| compound | symmetry | theory | E_f [eV per atom] |
|---|---|---|---|
| TaNi | P4/nmm | r2SCAN | -0.24 |
| TaNb2SiC4 | P3m1 | PET-OMat-S (machine-learned potential) | 0.09 |